Calculations on an As dangling bond (backed by two Ga) with S in place of the As near the interface of Al2O3 on As-terminated GaAs(001) (0.7 Å into the GaAs from interface 1, the upper As-terminated (001) face of GaAs against Al2O3) with HISS (remark: one site in one model; not checked against measurements) yield a passivation reaction energy (negative if exothermic) exchanging atoms with orthorhombic S8 and grey As (Fermi level at mid-gap of GaAs) of -1.11 eV.
With r²SCAN+rVV10, we obtain for an extra hydrogen atom in an interstitial position near the boundary between Al2O3 (amorphous) and MoS2 (monolayer) (0.4 Å into monolayer MoS2 from interface 2, bonded to 1 O in charge state +1 and to 1 Al in charge state -1) (remark: one site in one model; not converged with the cell's size; its depth differs with its charge; the same calculation in HSE06 missed its lab check) an effective correlation energy U_eff at charge state 0 of -3.03 eV.